Calculated properties

formula & space group & case & method & result & lab value \\
\hline
Sr2GeO2Te2 & C2/m & - & MGGAC & hole mass (harmonic mean over directions) 0.430 m_e & - \\
K2NaYCl6 & R-3 & -1.5% (0001) biaxial strain & DFT (PBEsol) & onset of strong absorption (10 per μm) 5.431 eV; reflectance at 589 nm 7.856 %; refractive index at 589 nm 1.779; extinction coefficient at 589 nm 0.000; refractive index at 193 nm 1.523; extinction coefficient at 193 nm 0.482 & - \\
Fe2Pd3Ni3 & Pmmm & -2% (001) biaxial strain & r2SCAN+rVV10 & volume 12 Å³ per atom & - \\
ordered Ti0.5Zr0.5O2 & C2/m & uniaxial strain ∥ [001]: +1.5% & r2SCAN meta-GGA & lattice constant a 12.67 Å; lattice constant b 3.854 Å; lattice constant c 6.918 Å; density 4.186 g/cm³; mean distance to the nearest neighbour 1.915 Å; shortest distance from Ti to its first shell of neighbours 1.831 Å & unstrained Ti0.5Zr0.5O2 (orthorhombic, Pbcn): density 5.15 g/cm³ (theoretical density from unit cell) \\
UNCl & P4/nmm & +2% uniaxial strain along [001] & r2SCAN meta-GGA & largest spin moment on one atom 1.979 μB & - \\
Cu3AsS2Se2 & Fmm2 & +1.6% (100) biaxial strain & CHGNet 0.3.0 (machine-learned potential) & energy relative to the unstrained cell 1.008 meV/atom; mean in-plane stress, positive in tension 0.429 GPa & - \\
full-Heusler ZrCo2Ga & Fm-3m & - & r2SCAN meta-GGA & elastic Debye temperature 428.6 K & - \\
Cs2TlCl3 & Immm & - & HSE06 hybrid DFT & volume 40 Å³ per atom & - \\